1. columbite-(Mn) (MnNb2O6): r2SCAN+rVV10 formation energy -2.80 eV per atom
2. monoclinic Ti6C5 [C2/m, monoclinic], neutral carbon-site vacancy: r2SCAN meta-GGA vacancy formation energy of the most electronegative element 1.88 eV, net moment change per monovacancy (ΔM_vac) 0.00 μ_B